Calculated properties

- CaH2F2 (No. 205): r²SCAN, harmonic r2SCAN-calculated lowest optical vibrational frequency at Γ (minus sign for imaginary modes) 133 cm^-1, highest Γ-point phonon frequency without LO-TO splitting (r2SCAN) 4560 cm^-1, lowest r2SCAN vibrational frequency among modes that double the unit cell (negative for an imaginary mode) 38 cm^-1, maximum phonon frequency (r2SCAN) 4560 cm^-1